Simulation summary

* Cd2Li2KCsO4 (space group Cm): r2SCAN meta-GGA me* 0.38 mₑ
* CoMn2O6, Tc substituting for Mn in a sheet, 1 in 8: DFT (PBEsol) WF 7.21 eV